Calculated properties

## AuPt2Zn (P4/mmm)
PET-OMat-S (machine-learned potential) results
mean atomic volume: 15.8 Å³/atom

## ScAgGa (Imm2)
DFT-LDA results
ΔHf: -0.54 eV/atom

## ordered Cd0.25Hg0.75S0.75Te0.25 (R3m)
GGA-PBEsol results
mean atomic volume: 27.3 Å³/atom

## ordered ZnS0.5Te0.5 (P-4m2), uniaxially strained by -0.8% along [001]
PBEsol on HSE06 bands + SOC results
spherically averaged electron mobility μn (300 K): 496.0 cm²/(V s)
longitudinal electron mobility (parallel to stress, 300 K): 541.1 cm²/(V s)
mean electron mobility transverse to the applied stress at 300 K: 473.4 cm²/(V s)
μh (300 K, directional average): 157.3 cm²/(V s)
hole mobility along the stress direction at 300 K: 91.72 cm²/(V s)
average hole mobility perpendicular to the stress at 300 K: 190.1 cm²/(V s)

## InAlTe3 (P21/m), under +2.4% shear between [010] and [001]
rVV10 results
remark: without LO-TO splitting
highest Γ-point phonon frequency: 370 cm^-1

## Pd2Cl5F3 (Cm), -2.4% biaxial strain in the (001) plane
GGA-PBEsol results
lowest zone-center optical phonon frequency (negative if imaginary): 46.87 cm^-1

## ordered Si0.5Ge0.5 (P-4m2), uniaxially strained by +3% along [100]
DFT-LDA results
remark: doubtful: the gap is so narrow that the bands may be crossed or inverted
calculated band gap: 0.02 eV
observed: Si0.5Ge0.5 (alloy, amorphous): optical gap = 1.45 eV (film, hydrogenated a-Si,Ge:H, about 50 at.% Ge, glow discharge, Tauc plot)

## PbHg2SeTe2 (P3m1)
SCAN results
DOS within ~0.2 eV of EF: 0.325 states/eV per atom